With HSEsol, we obtain for GdYN2 (P-6m2, No. 187) a highest spin moment of any atom of 6.877 μB. Calculations on SiGe7 (P-43m, No. 215) (-0.5% (001) biaxial strain) with PBE yield a theoretical density of 4.806 g/cc, a mean nearest-neighbour (NN) spacing of 2.453 Å, a shortest Ge nearest-neighbour distance of 2.437 Å and a distance from Ge to its farthest first-shell neighbor of 2.480 Å.